{"formula": "PtGe4", "sg": "P4/nbm", "case": "(101) surface, 3.8 Å film", "xc": "DFT (PBEsol)", "surface energy [J m-2]": 0.7}
{"formula": "rhombohedral TlBiSeTe", "sg": "No. 160", "case": "Te_Se⁰, 28-atom cell, from the pure elements", "xc": "DFT-LDA", "formation energy [eV]": 0.4}